| crystal | symmetry | system | method | remark | result |
|---|---|---|---|---|---|
| amorphous In-Ga-Zn oxide (In:Ga:Zn = 3:1:2) | - | Ga atom (neighbours O at 1.84, 1.84, 1.87 and 1.87 Å; nearest metal Zn at 2.86 Å; 3.72 Å from the defect) at interstitial H (charge +1; as a hydroxyl; nearest metals Zn at 2.3 Å, Zn at 2.3 Å, Zn at 2.5 Å, In at 2.6 Å and In at 2.7 Å) | LAK ΔSCF on r²SCAN geometries | not checked against measurements; a learned potential made the glass; without the cell's charged background, about 0.2 eV higher per unit of positive charge | XPS chemical shift ΔE_b of the Ga 2p level relative to its mean in the defect-free film -0.02 eV |
| amorphous InGaZnO4 of low density (4.75 g/cm³) | - | Ga atom (neighbours O at 1.84, 1.85 and 1.86 Å; H at 1.54 Å; nearest metal Zn at 2.75 Å; 1.54 Å from the defect) at an O vacancy holding one H (charge -1; as H on metal; the missing O was bonded to 1 In, 1 Ga and 1 Zn; nearest metals In at 1.7 Å, Zn at 1.8 Å, Ga at 2.3 Å, In at 3.7 Å and In at 4.2 Å) | r²SCAN ΔSCF | not checked against measurements; a learned potential made the glass; metals trap two of the electrons, and in HSE06 such forms are almost never as stable as charge +1; without the cell's charged background, about 0.2 eV higher per unit of positive charge | XPS chemical shift ΔE_b of the Ga 2p level relative to its mean in the defect-free film -0.57 eV |
| amorphous multicomponent oxide with In, Ga and Zn cations in a mole ratio of 4:1:1 | - | Ga atom (with a share of the trapped electrons; neighbours O at 1.88, 1.89 and 1.98 Å; nearest metal In at 2.66 Å; 1.42 Å from the defect) at an O vacancy (charge 0; the missing O was bonded to 1 In and 2 Ga; nearest metals Ga at 1.4 Å, In at 1.9 Å, Ga at 2.0 Å, In at 3.5 Å and In at 3.6 Å) | HSE06 ΔSCF on r²SCAN geometries | not checked against measurements; a learned potential made the glass | XPS chemical shift ΔE_b of the Ga 2p level relative to its mean in the defect-free film -0.36 eV |
| Ga₂O₃ in the amorphous phase | - | Ga atom (neighbours O at 1.86, 1.88, 1.89, 1.93 and 2.06 Å; nearest metal Ga at 2.88 Å), quenched structure 2, no defects | HSE06 ΔSCF on r²SCAN geometries | not checked against measurements; a learned potential made the glass | XPS chemical shift ΔE_b of the Ga 2p level relative to its mean in the defect-free film -0.20 eV |
| amorphous-SiO₂/β-Ga₂O₃(2̄01) stack | - | Ga atom (bonded to 4 O at 1.83 to 1.88 Å; 5.2 Å into the β-Ga2O3 from the interface) in a stack | r²SCAN ΔSCF on HSE06 geometries | atoms' shifts narrowly missed their lab check; one small model of the interface | Ga 2p core-electron binding energy (CEBE) minus its mean inside the β-Ga₂O₃ 0.06 eV |
| HfO₂ on InGa₃Zn₂O₈ (both amorphous) | - | Ga atom (bonded to 3 O at 1.82 to 1.87 Å and 1 N at 1.97 Å; bonded to the added N; 6.7 Å into the amorphous InGa3Zn2O8 from the interface) at an O vacancy with added N (charge +1; 6.7 Å into the amorphous InGa3Zn2O8 from the interface) in a stack | HSE06 ΔSCF | atoms' shifts narrowly missed their lab check; one small model of the interface; includes a wider rearrangement of the stack | Ga 2p core-electron binding energy shift (ΔCEBE), zeroed at the interior average of the amorphous InGa₃Zn₂O₈ film without the defect 0.14 eV |
| amorphous multicomponent oxide with In, Ga and Zn cations in a mole ratio of 1:1:2 | - | Ga atom (with a share of the trapped electrons; neighbours O at 1.85, 1.85 and 1.87 Å; nearest metal In at 2.56 Å; 2.82 Å from the defect) at interstitial H (charge -1; as a hydroxyl; nearest metals Ga at 2.5 Å, In at 2.7 Å, Ga at 2.8 Å, In at 3.0 Å and Zn at 3.1 Å) | HSE06 ΔSCF on r²SCAN geometries | not checked against measurements; a learned potential made the glass; the structure isn't a minimum in HSE06; metals trap two of the electrons, and in HSE06 such forms are almost never as stable as charge +1; includes a lasting rearrangement of the glass; without the cell's charged background, about 0.2 eV higher per unit of positive charge | XPS chemical shift ΔE_b of the Ga 2p level relative to its mean in the defect-free film -0.53 eV |
| wurtzite gallium nitride | - | gallium–nitrogen divacancy (V(Ga)–V(N)), charge 0, atom: Ga with 4 N at 1.86 to 2.00 Å, 3.1 Å from the defect | r²SCAN ΔSCF | such values missed their lab check, which had only other elements | Ga 2p XPS chemical shift relative to the defect-free host -0.64 eV; initial-state contribution to the Ga 2p core-level shift relative to the perfect crystal -0.63 eV; final-state term of the Ga 2p CLS (referenced to the defect-free bulk) -0.01 eV |
| amorphous multicomponent oxide with In, Ga and Zn cations in a mole ratio of 1:2:1 | - | Ga atom (neighbours O at 1.79, 1.86, 1.86 and 1.90 Å; nearest metal In at 3.11 Å), quenched structure 1, no defects | HSE06 ΔSCF on r²SCAN geometries | not checked against measurements; a learned potential made the glass | XPS chemical shift ΔE_b of the Ga 2p level relative to its mean in the defect-free film 0.01 eV |
| wurtzite ZnO | P63mc | Ga on Zn's site next to Mg on Zn's site, charge +1, atom: Ga with 4 O at 1.87 to 1.88 Å, part of the defect | HSE06 ΔSCF on r²SCAN geometries | such values missed their lab check, which had only other elements | Ga 2p core-level shift with respect to Ga_Zn in the +1 charge state 0.01 eV |
| amorphous multicomponent oxide with In, Ga and Zn cations in a mole ratio of 4:2:3 | - | Ga atom (with a share of the trapped electrons; neighbours O at 1.86, 1.89 and 1.90 Å; nearest metal In at 2.69 Å; 1.5 Å from the defect) at an O vacancy (charge 0; the missing O was bonded to 1 In, 1 Ga and 1 Zn; nearest metals Ga at 1.5 Å, In at 1.7 Å, Zn at 2.3 Å, In at 3.2 Å and Zn at 3.4 Å) | LAK ΔSCF on r²SCAN geometries | not checked against measurements; a learned potential made the glass | XPS chemical shift ΔE_b of the Ga 2p level relative to its mean in the defect-free film -0.07 eV |
| amorphous multicomponent oxide with In, Ga and Zn cations in a mole ratio of 2:1:1 | - | Ga atom (with a share of the trapped electrons; neighbours O at 1.84, 1.89 and 1.95 Å; nearest metal Zn at 2.37 Å; 2.61 Å from the defect) at an O vacancy holding one H (charge -1; as H on metal; the missing O was bonded to 3 In and 1 Ga; nearest metals In at 1.8 Å, In at 2.4 Å, Ga at 2.6 Å, In at 3.5 Å and In at 3.6 Å) | HSE06 ΔSCF on r²SCAN geometries | not checked against measurements; a learned potential made the glass; it may ionize in a larger cell; metals trap two of the electrons, and in HSE06 such forms are almost never as stable as charge +1; includes a lasting rearrangement of the glass; without the cell's charged background, about 0.2 eV higher per unit of positive charge | XPS chemical shift ΔE_b of the Ga 2p level relative to its mean in the defect-free film -1.17 eV |
| amorphous multicomponent oxide with In, Ga and Zn cations in a mole ratio of 1:3:2 | - | Ga atom (with a share of the trapped electrons; neighbours O at 1.87, 1.90 and 1.91 Å; nearest metal Zn at 2.51 Å; 3.59 Å from the defect) at an O vacancy holding one H (charge -1; as H on metal; the missing O was bonded to 2 In, 1 Ga and 1 Zn; nearest metals In at 2.0 Å, In at 2.2 Å, Ga at 2.2 Å, Zn at 2.3 Å and Ga at 3.5 Å) | LAK ΔSCF on r²SCAN geometries | not checked against measurements; a learned potential made the glass; metals trap two of the electrons, and in HSE06 such forms are almost never as stable as charge +1; without the cell's charged background, about 0.2 eV higher per unit of positive charge | XPS chemical shift ΔE_b of the Ga 2p level relative to its mean in the defect-free film 0.09 eV |
| amorphous multicomponent oxide with In, Ga and Zn cations in a mole ratio of 2:1:2 | - | Ga atom (with a share of the trapped electrons; neighbours O at 1.84, 1.85, 1.86 and 1.89 Å; nearest metal Ga at 2.96 Å; 2.4 Å from the defect) at an O vacancy (charge 0; the missing O was bonded to 1 In, 1 Ga and 1 Zn; nearest metals Zn at 1.7 Å, In at 1.8 Å, Ga at 2.4 Å, Zn at 2.9 Å and In at 3.2 Å) | HSE06 ΔSCF on r²SCAN geometries | not checked against measurements; a learned potential made the glass | XPS chemical shift ΔE_b of the Ga 2p level relative to its mean in the defect-free film 0.08 eV |
| amorphous Al2O3 on β-Ga2O3(-201) | - | Ga atom (bonded to 1 H at 1.74 Å and 3 O at 1.79 to 1.82 Å; bonded to the added H; 0.6 Å into the β-Ga2O3 from the interface) at an O vacancy with added H (charge +1; 1.0 Å into the β-Ga2O3 from the interface) in a stack | r²SCAN ΔSCF on HSE06 geometries | atoms' shifts narrowly missed their lab check; one small model of the interface; the glass has partly ordered | core-level Ga 2p binding-energy shift (relative to the mean line inside the β-Ga2O3 without the defect) 0.63 eV |
| cubic gallium phosphide | - | P-site O (O(P)), charge +1, atom: Ga with 3 P at 2.30 Å, 3.1 Å from the defect | HSE06 ΔSCF on r²SCAN geometries | such values missed their lab check, which had only other elements | Ga 2p XPS chemical shift relative to the defect-free host 1.01 eV |